Computed values

DFT-PBEsol run on Ag at the Σ3(111)[1-10] coherent twin boundary in fcc Cu, 1.51 solute atoms/nm² (remark: the same calculation in r2SCAN missed its lab check; the solute's site lies off the boundary plane) finished: min. E_seg, E(most stable segregation site) − E(most stable site in bulk Cu) = 0.00 eV